formula, symmetry, system, functional, remark, result
As3 Ga5 In1 N3, P3m1, -, PBEsol, -, "near-Fermi-level density of states (DOS, window half-width ≈ 0.4 eV) 0.189 states/eV per atom"
Ga1 In5 Ir4 Pd2, I4/mmm, -, HSE06, -, "near-Fermi-level density of states (DOS, window half-width ≈ 0.4 eV) 0.193 states/eV per atom; ΔE_mix vs. P4/mmm Ir2PdGa3 and P4/mmm Ir2PdIn3 5.922 meV/atom"
Ge1 Pt1 Ti1, P-6m2, -, HSEsol, -, "near-Fermi-level density of states (DOS, window half-width ≈ 0.4 eV) 0.295 states/eV per atom"
Al3 N1 P1 Sb1, Cm, -, HSE06, -, "near-Fermi-level density of states (DOS, window half-width ≈ 0.4 eV) 0.090 states/eV per atom"
Al1 C2 W2 Zr1, P6_3/mmc, at the lattice parameters of ZrTa2AlC2, PBEsol, -, "near-Fermi-level density of states (DOS, window half-width ≈ 0.4 eV) 0.502 states/eV per atom"
Ca2Mg3InZn6, I4mm, -, PBEsol, -, "near-Fermi-level density of states (DOS, window half-width ≈ 0.4 eV) 0.365 states/eV per atom; maximum phonon frequency at Γ (simulation cell) 238.9 cm^-1"
Ti5TaN6, P-3m1, -, HISS, -, "near-Fermi-level density of states (DOS, window half-width ≈ 0.4 eV) 0.326 states/eV per atom"
CrSe2, P-3m1, -, BEEF-vdW, -, "near-Fermi-level density of states (DOS, window half-width ≈ 0.4 eV) 0.604 states/eV per atom; spin polarization near the Fermi level 65.45 %; largest single-site spin moment (m_max) 2.603 μB"
tin telluride, P6_3/mmc, -, LDA, -, "near-Fermi-level density of states (DOS, window half-width ≈ 0.4 eV) 0.222 states/eV per atom; maximum phonon frequency at Γ (simulation cell) 138.4 cm^-1"
Ba1 Cu3 O6 Sr2, C2/m, -, r2SCAN, -, "near-Fermi-level density of states (DOS, window half-width ≈ 0.4 eV) 0.190 states/eV per atom; maximum phonon frequency at Γ (simulation cell) 485.1 cm^-1; ΔE_mix vs. P4/mmm SrCuO2 and P4/mmm BaCuO2 14.73 meV/atom"
As2 Bi4 Ga1 In5, C2, -, r2SCAN+SOC, -, "near-Fermi-level density of states (DOS, window half-width ≈ 0.4 eV) 0.095 states/eV per atom"
At3 Br1 N4 Sn4, Fmm2, -, vdW-DF2, -, "near-Fermi-level density of states (DOS, window half-width ≈ 0.4 eV) 0.164 states/eV per atom"
Au9 Li1 Ni2, P-3m1, -, r2SCAN, "doubtful: the average over energy may be far from the value at the Fermi level itself, and can even change the other way", "near-Fermi-level density of states (DOS, window half-width ≈ 0.4 eV) 0.586 states/eV per atom"
Ir3SnPb2, R32, -, WC, -, "near-Fermi-level density of states (DOS, window half-width ≈ 0.4 eV) 0.527 states/eV per atom"
Mo1 V1, Cmmm, -, HSEsol, -, "near-Fermi-level density of states (DOS, window half-width ≈ 0.4 eV) 0.718 states/eV per atom"
F8 In1 Pd2, C2/m, -, HSE06, -, "near-Fermi-level density of states (DOS, window half-width ≈ 0.4 eV) 0.111 states/eV per atom; isotropic shear modulus μ (Hill approximation) 20.49 GPa; E_VRH 52.59 GPa; ν_VRH 0.283; longitudinal wave velocity of the polycrystalline aggregate 3.655 km/s; transverse sound velocity vt of the polycrystalline aggregate 2.010 km/s"